We ran DFT-r2SCAN on ScNbO4 [C2/c] (on the lattice of LuNbO4) and found that its lowest optical phonon at the zone centre (negative if imaginary) is 107.9 cm⁻¹, its mean electronic relative permittivity is 5.061 and its long-wavelength refractive index (mean over directions) is 2.250.

We ran DFT-HSE06 on BaSr2S3 [Immm] and found that its formation energy is -2.3 eV/atom.

When NaPtPS₄ [I4/mcm, tetragonal] (at 1 GPa) is calculated with DFT-r2SCAN, the volume is 23 Å³/atom.

When ordered ZnS₀.₅Se₀.₅ [P3m1, trigonal] (+2.25% uniaxial strain along [0001]) is calculated with HLE17, the computed band gap is 2.4 eV.

We ran MACE-MPA-0 (machine-learned potential) on ordered In₀.₂₅Al₀.₇₅Sb₀.₅As₀.₅ [Cm, monoclinic] and found that its lowest optical phonon at the zone centre (negative if imaginary) is 45.89 cm⁻¹.

When Mg2Sc2Cu [I4/mmm] is calculated with HSE03, the density of states within about 0.2 eV of the Fermi level is 0.477 states/eV per atom.

When KTaAs2 [I-42d] is calculated with DFT-PBEsol, the volume is 33 Å³/atom.

We ran DFT-PBEsol on K₂SnCl₂I₄ [C2/m, monoclinic] (remark: without LO-TO splitting) and found that its highest zone-center phonon is 262 cm-1.

We ran MVS on CaTlSbBr₃Cl₃ [P1, triclinic] and found that its hole mass (harmonic mean over directions) is 1.334 m_e.

When IrGaS [Pmn21] is calculated with DFT-PBEsol, the transverse speed of sound in a polycrystal is 2.974 km/s and the elastic Debye temperature is 390.7 K.

When SnSbTe3 [P21/m] is calculated with rVV10, the computed band gap is 0.0 eV.

We ran PET-MAD-S 1.6+D3(BJ) (machine-learned potential) on AlSiP [P3m1, trigonal] and found that its volume is 20 Å³/atom.